When a single layer of SnS-type PbS (polar initial guess, then relaxed) is calculated with LDA (remark: not checked against measurements; it has no polar well), the armchair-direction cell parameter is 4.125 angstrom, the lattice constant along the zigzag direction is 4.124 angstrom, the thickness between the outermost atomic planes is 2.82 angstrom and the metal off-centring along the armchair axis is 0.000 angstrom.
We ran r2SCAN+rVV10 on a C atom (in C8H25HfN4; bonded to 3 H and N; one of 8 alike) of reacted Hf(NMe2)4 (split into C6H18HfN3 (on O) and C2H7N (with H from the slab, with no bond to the surface)) on OH/H-terminated AlN(10-10) (one OH on each top-layer Al, one H on each top-layer N) (areal coverage of 1.08 per square nanometer) (remark: the surface is metastable, as it has a lower form; other products may be lower) and found that its smallest bonded C–H distance is 1.09 angstrom, its d_max(C–H) is 1.10 angstrom, its internuclear distance of the carbon-nitrogen bond is 1.45 angstrom and its z − z(top heavy atom of the adsorbate-free surface) is 4.4 angstrom.
We ran LAK on r2SCAN geometries on As-doped Si3Ge (P-4m2, 1.04% of Si sites substituted, 3.8×10²⁰ cm⁻³) (chemically ordered alloy, neutral supercell dopants, site coordinated by 2 Si + 2 Ge, host r2SCAN lattice constants, mm2 site symmetry, SOC neglected) (remark: not checked against measurements; another form is close in energy, and other methods may prefer it) and found that its M_rms·V_cell for dopant scattering of electrons (q = 0.57 Å⁻¹, states 0.21 eV from Ec) is 19 eV Å³.
We ran HSE06 on the Ga_Ge–Al_Ge pair in tetragonal GeO2 (charge -1, spin 1/2, about Cs symmetry, nucleus: O with 2 Ge at 1.86 to 1.88 Å and 1 Al at 1.88 Å, 2.6 Å from the atom with the most spin, mean of 2 alike) and found that its net p-electron spin within the atom's projector augmented-wave sphere is 0.027 electrons.